r2SCAN+rVV10 run on M-phase (P21/c) Hf0.5Zr0.5O2 (100) film with 6 layers of metal ions and vacuum on both sides, Hf and Zr in alternate planes, bare (remark: not checked against measurements) finished: surface energy σ (mean of both faces) = 2.06 J m⁻², energy difference E − Em (m: bulk monoclinic P21/c phase) = 589.2 meV per cation, vacuum-level difference ΔE_vac between the two sides (absolute value) = 0.00 eV